[PBEsol+U] cerium nickel arsenide (CeNiAs) (space group P63/mmc): average DOS within approximately ±0.2 eV of the Fermi level = 2.193 states/eV per atom, spin polarization near EF = 56.90 %, largest atomic spin magnetic moment = 0.599 μ_B
[r2SCAN] RhCu2Al3 (space group Cmmm): average DOS within approximately ±0.2 eV of the Fermi level = 0.205 states/eV per atom, product of resistivity and electron mean free path, averaged over directions = 14.95 10⁻¹⁶ Ω m²
[PBEsol] RbCO3 (space group R-3c) (remark: doubtful: the average over energy may be far from the value at the Fermi level itself, and can even change the other way): average DOS within approximately ±0.2 eV of the Fermi level = 1.099 states/eV per atom
[GAM] Co4Ni (space group Immm): average DOS within approximately ±0.2 eV of the Fermi level = 1.203 states/eV per atom, spin polarization near EF = -76.96 %, largest atomic spin magnetic moment = 1.875 μ_B
[MS-PBEl] Mo2RhAl intermetallic (space group Pmmm): average DOS within approximately ±0.2 eV of the Fermi level = 0.548 states/eV per atom, average Fermi velocity = 4.529 10⁵ m/s
[HSE06] Ru3Rh2Pt intermetallic (space group P3m1): average DOS within approximately ±0.2 eV of the Fermi level = 0.861 states/eV per atom
[r2SCAN+D3(BJ)-ATM] MnP-type PtGe: average DOS within approximately ±0.2 eV of the Fermi level = 0.231 states/eV per atom
[SOGGA] AlB4N3P2 (space group Cm): average DOS within approximately ±0.2 eV of the Fermi level = 0.148 states/eV per atom
[AM05] Ta2Cr3Mn intermetallic (space group R-3m), keeping the Ta2V3Mn lattice: average DOS within approximately ±0.2 eV of the Fermi level = 1.618 states/eV per atom
[HSE06+D3(BJ)] Mo2ReSSe5 (space group Cm), (001) in-plane biaxial strain of -2.4%: average DOS within approximately ±0.2 eV of the Fermi level = 0.260 states/eV per atom, E(ε) − E(0) = 14.06 meV/atom, average of the two in-plane principal stresses (tension taken as positive) = -5.642 GPa
[BLYP] zirconium silver germanide (ZrAgGe2) (space group P4/nmm): average DOS within approximately ±0.2 eV of the Fermi level = 0.490 states/eV per atom
[HISS] Lu4Ir2AgAuC2 (space group I4/mmm), +3.38% shear strain between [100] and [001]: average DOS within approximately ±0.2 eV of the Fermi level = 0.201 states/eV per atom, E(ε) − E(0) = 3.468 meV/atom, shear stress σs = 1.807 GPa
[r2SCAN-L] ScRhCuAu intermetallic (space group Pmmm): average DOS within approximately ±0.2 eV of the Fermi level = 0.143 states/eV per atom
[r2SCAN] TaVMoRu intermetallic (space group P4mm): average DOS within approximately ±0.2 eV of the Fermi level = 0.374 states/eV per atom, average Fermi velocity = 3.977 10⁵ m/s
[r2SCAN+SOC] ZrTi2Ru3 intermetallic (space group P4/mmm): average DOS within approximately ±0.2 eV of the Fermi level = 0.244 states/eV per atom
[r2SCAN] potassium samarium selenide (KSmSe2) (space group R-3m), at 1.5 GPa: average DOS within approximately ±0.2 eV of the Fermi level = 1.258 states/eV per atom, average Fermi velocity = 0.478 10⁵ m/s, spin polarization near EF = 99.63 %, largest atomic spin magnetic moment = 5.259 μ_B
[optB86b-vdW] Y2LuAlO (space group P4/mmm), at 15 GPa: average DOS within approximately ±0.2 eV of the Fermi level = 0.475 states/eV per atom
[HSE06] ZrRh2 intermetallic (space group P63/mmc): average DOS within approximately ±0.2 eV of the Fermi level = 0.408 states/eV per atom
[rVV10] MgCuPd2 intermetallic (space group P4/mmm), keeping the MgPtPd2 lattice: average DOS within approximately ±0.2 eV of the Fermi level = 0.426 states/eV per atom, average Fermi velocity = 6.422 10⁵ m/s
[PBEsol] Hf2GaBi3 intermetallic (space group P-4m2), (001) in-plane biaxial strain of -1.5%: average DOS within approximately ±0.2 eV of the Fermi level = 0.426 states/eV per atom, E(ε) − E(0) = 5.920 meV/atom, average of the two in-plane principal stresses (tension taken as positive) = -2.788 GPa
[r2SCAN] AgCu2Ga intermetallic (space group P4/mmm): average DOS within approximately ±0.2 eV of the Fermi level = 0.276 states/eV per atom, average Fermi velocity = 11.11 10⁵ m/s
[LDA] GeSi3 (space group Cc), +3% uniaxial strain along [100]: average DOS within approximately ±0.2 eV of the Fermi level = 0.136 states/eV per atom
[rVV10] copper fluoride (CuF) (space group I4/mmm): average DOS within approximately ±0.2 eV of the Fermi level = 0.599 states/eV per atom, average Fermi velocity = 1.867 10⁵ m/s, spin polarization near EF = -45.12 %, largest atomic spin magnetic moment = 0.089 μ_B
[HSEsol+SOC] AuCu2Sn intermetallic (space group P3m1): average DOS within approximately ±0.2 eV of the Fermi level = 0.286 states/eV per atom, average Fermi velocity = 10.20 10⁵ m/s
[r2SCAN+SOC] Sb3Ga2N4As (space group R3m): average DOS within approximately ±0.2 eV of the Fermi level = 0.237 states/eV per atom
[optB88-vdW] palladium platinum germanide (PdPt7Ge2) (space group Cm) (remark: doubtful): average DOS within approximately ±0.2 eV of the Fermi level = 0.604 states/eV per atom
[AM05] TiTa2W3 (space group P2/m): average DOS within approximately ±0.2 eV of the Fermi level = 0.989 states/eV per atom
[r2SCAN] CGe (space group Pmm2) (remark: doubtful): average DOS within approximately ±0.2 eV of the Fermi level = 0.073 states/eV per atom
[r2SCAN] BaSnZnSb2 (space group Cmc21), at 3 GPa: average DOS within approximately ±0.2 eV of the Fermi level = 0.114 states/eV per atom
[r2SCAN] B3GaAs4 (space group P3m1), keeping the B3GaP4 lattice: average DOS within approximately ±0.2 eV of the Fermi level = 0.101 states/eV per atom
[LDA] Pb2Ge3C (space group Cm), at 4 GPa: average DOS within approximately ±0.2 eV of the Fermi level = 0.127 states/eV per atom
[MS2] WGe2 (space group Fddd): average DOS within approximately ±0.2 eV of the Fermi level = 0.453 states/eV per atom